First-principles data

Calculations on interstitial Mg in PbS₂ (I4/mcm, #140) with r²SCAN, against HSE06's band edges yield an E_C − E_D of 0.48 eV and a deepest defect transition level, from the nearer of the VBM and CBM of 0.05 eV.
Calculations on Pt replacing Al in Al₂CS (I4̄2d, #122) with r²SCAN, against HSE06's band edges yield an E_C − E_D of 0.27 eV, a deepest defect transition level, from the nearer of the VBM and CBM of 0.27 eV, a peak emission energy E_em of the defect of 1.79 eV and a classical capture barrier height in the configuration coordinate diagram of 1.73 eV.
Calculations on interstitial Zn in Bi₄As₂S₃ (P3̄m1, #164) with a hydrogen-like model (on r²SCAN+rVV10's band mass) (remark: a hydrogen-like estimate) yield an E_C − E_D of 0.00 eV and a deepest defect transition level, from the nearer of the VBM and CBM of 0.00 eV.
Calculations on a native O interstitial in M-type TaLuO₄ with r²SCAN, against HSE06's band edges yield an E_C − E_D of 4.81 eV, an acceptor level above the VBM of 2.71 eV and a deepest defect transition level, from the nearer of the VBM and CBM of 2.71 eV.
Calculations on interstitial As in AlSiCN (P3m1, #156) with r²SCAN, against HSE06's band edges yield an E_C − E_D of 2.37 eV, an acceptor level above the VBM of 2.71 eV and a deepest defect transition level, from the nearer of the VBM and CBM of 2.04 eV.
Calculations on a native O interstitial in ScY₃O₆ (R3̄, #148) with r²SCAN, against HSE06's band edges yield an E_C − E_D of 5.32 eV and an acceptor level above the VBM of 2.43 eV.
Calculations on interstitial Ni in ZnMgS₂ (P4̄m2, #115) with r²SCAN, against HSE06's band edges yield an E_C − E_D of 1.66 eV and a deepest defect transition level, from the nearer of the VBM and CBM of 1.66 eV.
With r²SCAN+rVV10, against HSE06's band edges, we obtain for interstitial P in HfSe₂ (P3̄m1, #164) an E_C − E_D of 0.55 eV, an acceptor level above the VBM of 0.61 eV and a deepest defect transition level, from the nearer of the VBM and CBM of 0.55 eV.
Calculations on Si replacing Ga in luzonite AlGa₃As₄ with a hydrogen-like model (on r²SCAN's band mass) (remark: a hydrogen-like estimate) yield an E_C − E_D of 0.01 eV and a deepest defect transition level, from the nearer of the VBM and CBM of 0.01 eV.
Calculations on interstitial Al in Ga₃ScN₄ (Cm, #8) with a hydrogen-like model (on r²SCAN's band mass) (remark: a hydrogen-like estimate) yield an E_C − E_D of 0.03 eV.
Calculations on antisite Sn on the As sublattice in SnBeAsP (Cc, #9) with r²SCAN, against HSE06's band edges yield an E_C − E_D of 1.27 eV, an acceptor level above the VBM of 0.57 eV and a deepest defect transition level, from the nearer of the VBM and CBM of 0.57 eV.
With r²SCAN, against HSE06's band edges, we obtain for interstitial C in wurtz-stannite MgCu₂SiS₄ an E_C − E_D of 2.64 eV, an acceptor level above the VBM of 1.80 eV and a deepest defect transition level, from the nearer of the VBM and CBM of 1.26 eV.
With r²SCAN, against HSE06's band edges, we obtain for Cr replacing Ag in tetragonal InAgS₂ an E_C − E_D of 0.17 eV, a deepest defect transition level, from the nearer of the VBM and CBM of 0.17 eV, a peak emission energy E_em of the defect of 1.11 eV and a classical capture barrier height in the configuration coordinate diagram of 1.65 eV.
Calculations on Sb replacing Se in wurtzite ZnSe (P6₃mc, #186) with r²SCAN, against HSE06's band edges yield an E_C − E_D of 2.07 eV, an acceptor level above the VBM of 0.98 eV and a deepest defect transition level, from the nearer of the VBM and CBM of 0.98 eV.
With a hydrogen-like model (on r²SCAN's band mass), we obtain for interstitial I in SnHgCuAgTe₄ (I4̄, #82) (remark: a hydrogen-like estimate) an E_C − E_D of 0.01 eV and a deepest defect transition level, from the nearer of the VBM and CBM of 0.01 eV.
Calculations on interstitial Al in Be₂CdSe₃ (Fdd2, #43) with r²SCAN, against HSE06's band edges yield an E_C − E_D of 0.87 eV, an acceptor level above the VBM of 2.81 eV and a deepest defect transition level, from the nearer of the VBM and CBM of 1.39 eV.
With r²SCAN, against HSE06's band edges, we obtain for Sn replacing Bi in Al₅Bi₃O₁₂ (Ia3̄d, #230) an E_C − E_D of 2.01 eV, an acceptor level above the VBM of 2.36 eV and a deepest defect transition level, from the nearer of the VBM and CBM of 2.01 eV.
Calculations on N replacing O in enstatite (MgSiO₃) with r²SCAN, against HSE06's band edges yield an E_C − E_D of 6.00 eV, a depth of the deepest N level of 2.83 eV and an acceptor level above the VBM of 2.83 eV.
With r²SCAN+rVV10, against HSE06's band edges, we obtain for Al replacing Mg in zinc blende MgSe (F4̄3m, #216) an E_C − E_D of 0.29 eV and a deepest defect transition level, from the nearer of the VBM and CBM of 0.29 eV.
With r²SCAN+rVV10, against HSE06's band edges, we obtain for Ge replacing Se in Zn₃TeSe₂ (Cc, #9) an E_C − E_D of 1.85 eV, a peak emission energy E_em of the defect of 0.31 eV and a classical capture barrier height in the configuration coordinate diagram of 0.08 eV.
With r²SCAN, against HSE06's band edges, we obtain for interstitial Be in HgCu₂SiTe₂S₂ (C2, #5) an E_C − E_D of 0.33 eV and a deepest defect transition level, from the nearer of the VBM and CBM of 0.33 eV.
With r²SCAN, against HSE06's band edges, we obtain for Ti replacing vanadium in α-V₂Zn₂O₇ an E_C − E_D of 3.00 eV, an acceptor level above the VBM of 1.23 eV and a deepest defect transition level, from the nearer of the VBM and CBM of 1.23 eV.
With r²SCAN+rVV10, against HSE06's band edges, we obtain for Ga replacing C in C₆O₂F₄ (P2₁/c, #14) an E_C − E_D of 1.78 eV and a deepest defect transition level, from the nearer of the VBM and CBM of 0.95 eV.
Calculations on interstitial Se in Gd2S3-type Y₂O₃ (Pnma, #62) with r²SCAN, against HSE06's band edges yield an E_C − E_D of 2.31 eV, an acceptor level above the VBM of 2.30 eV and a deepest defect transition level, from the nearer of the VBM and CBM of 1.98 eV.
With a hydrogen-like model (on r²SCAN+rVV10's band mass), we obtain for interstitial Ga in beta-SnS (Cmcm, #63) (remark: a hydrogen-like estimate) an E_C − E_D of 0.00 eV.
Calculations on interstitial Pt in chalcopyrite InCuSe₂ (I4̄2d, #122) with r²SCAN, against HSE06's band edges yield an E_C − E_D of 0.20 eV and a deepest defect transition level, from the nearer of the VBM and CBM of 0.20 eV.
Calculations on interstitial O in LuTa3O9 (P21/m) with r²SCAN, against HSE06's band edges yield an E_C − E_D of 3.03 eV, an acceptor level above the VBM of 2.33 eV and a deepest defect transition level, from the nearer of the VBM and CBM of 2.33 eV.
Calculations on vanadium replacing In in In₂BaSe₄ (Fddd, #70) with r²SCAN+rVV10, against HSE06's band edges yield an E_C − E_D of 1.79 eV, an acceptor level above the VBM of 2.24 eV and a deepest defect transition level, from the nearer of the VBM and CBM of 0.88 eV.
With r²SCAN, against HSE06's band edges, we obtain for interstitial H in NbDyO₄ (I4₁/a, #88) (remark: 4f levels left out) an E_C − E_D of 1.43 eV, a deepest defect transition level, from the nearer of the VBM and CBM of 1.43 eV, an acceptor level above the VBM of 4.03 eV and an E_f(H_i⁺) at the VBM referenced to H₂(g) of -1.81 eV.
Calculations on interstitial Li in As2Te2S (R-3m) with a hydrogen-like model (on r²SCAN+rVV10's band mass) (remark: a hydrogen-like estimate) yield an E_C − E_D of 0.00 eV and a deepest defect transition level, from the nearer of the VBM and CBM of 0.00 eV.
With a hydrogen-like model (on r²SCAN's band mass), we obtain for interstitial Ag in Tm₃NdS₆ (P2₁/m, #11) (remark: a hydrogen-like estimate; 4f levels left out) an E_C − E_D of 0.04 eV and a deepest defect transition level, from the nearer of the VBM and CBM of 0.04 eV.
With r²SCAN, against HSE06's band edges, we obtain for Ag replacing Y in BiY₃O₆ (R3̄, #148) an E_C − E_D of 3.07 eV, an acceptor level above the VBM of 0.97 eV and a deepest defect transition level, from the nearer of the VBM and CBM of 1.04 eV.